{"compound": "copper aluminium ditelluride", "space_group": "I-42d", "system": "self-trapped hole polaron", "method": "r²SCAN+rVV10", "remark": "no self-trapped carrier was found", "trapping energy E_trap [eV]": 0.00}
{"compound": "ZnCd2S3", "space_group": "Imm2", "system": "small electron polaron", "method": "r2SCAN meta-GGA", "remark": "no self-trapped carrier was found", "trapping energy E_trap [eV]": 0.00}